Compound; Case; Theory; DOS near EF (about ±0.2 eV) [states/eV per atom]; Mean Fermi speed [10⁵ m/s]; Strain energy [meV/atom]; Half-trace of the in-plane stress tensor (compression negative) [GPa]
CsCl-type cobalt aluminide; +1% (001) biaxial strain; GGA-PBE; 0.460; 3.061; 2.281; 3.134